Calculated properties

rhombohedral PbZrO3 (R3m) / r2SCAN meta-GGA / high-frequency dielectric constant ε∞ (r2SCAN): 5.42; vs expt.: PbZrO3 (Pbam): electronic permittivity 4.8
Cu3Al (I4/mmm) / r2SCAN meta-GGA / volume per atom: 12.1 Å^3/atom